[rVV10] TiGaTa2C4 in P2/m: density of states within about 0.2 eV of the Fermi energy = 0.240 states/eV per atom
[OFR2] GaWCN in P3m1: density of states within about 0.2 eV of the Fermi energy = 0.241 states/eV per atom, mean Fermi speed = 4.461 10⁵ m/s
[MS1] Sn3Pb3Si2 in P3m1, under biaxial strain of +0.5% in the (0001) plane: density of states within about 0.2 eV of the Fermi energy = 0.188 states/eV per atom, energy relative to the unstrained structure = 0.254 meV atom⁻¹, mean biaxial stress (tension positive) = 0.298 GPa
[HSE06] MgZr3Au2NiAl2 in Amm2: density of states within about 0.2 eV of the Fermi energy = 0.455 states/eV per atom